First-principles data

Calculations on MnP-type PdSn (non-spin-polarized) with r²SCAN yield a D_calc of 9.60 g cm⁻³, an E_coh of 4.19 eV per atom and a density of states at the Fermi level of 0.25 per eV per atom.

With r²SCAN, we obtain for CaO2 [Pnma, orthorhombic] a high-frequency dielectric constant ε∞ (r2SCAN) of 3.20.

Calculations on Mn2Zn [P6/mmm, hexagonal] with PBE yield a net magnetization of 0.00 μ_B/atom.

With HSE06, we obtain for MgZnTeSe [R3m, rhombohedral] a calculated energy gap of 2.54 eV.

With r²SCAN, harmonic, we obtain for Ra2LaPaO6 [Fm-3m] a r2SCAN wavenumber of the lowest Γ-point optical phonon (negative when imaginary) of -144 cm-1, a highest optical phonon frequency at the Gamma point calculated with r2SCAN without LO/TO splitting of 756 cm-1, a lowest cell-doubling phonon frequency (r2SCAN, negative if imaginary) of -132 cm-1, a frequency of the most unstable phonon mode from r2SCAN (negative, or 0 if all modes are stable) of -144 cm-1, a highest r2SCAN phonon frequency of 756 cm-1 and a r2SCAN octahedral tilt mode frequency (negative if imaginary) of -144 cm-1.

Calculations on Li3MnFe2F12 [P21212, orthorhombic] with a test of r²SCAN+U's magnetic order (no splitting calculated) yield an average altermagnetic splitting ⟨ΔE⟩ from HSE06 of 0.000 eV.

Calculations on CaLuAgTe3 [R3m, rhombohedral] with r²SCAN yield a net magnetization of 0.00 μ_B/atom.

Calculations on UMoB4 [Cmmm, orthorhombic] with r²SCAN yield a D_calc of 9.88 g cm⁻³ and a density of states at the Fermi level of 0.39 per eV per atom.